DFT results

Formula  Symmetry  System  Method  Lowest zone-center optical phonon frequency (negative if imaginary) [1/cm]
C11b MoGe2  -  [001], [100] shear strain component = +3%  r2SCAN  181.4
La2Rh2Ag  P2/m  -  PET-MAD-S 1.6 (machine-learned potential)  53.25
rhombohedral CsAuF6  R-3m  ε_biax = +1% in the (0001) plane, all other strains zero  r2SCAN  -35.76
rhombohedral F  R-3m  -  rVV10  67.01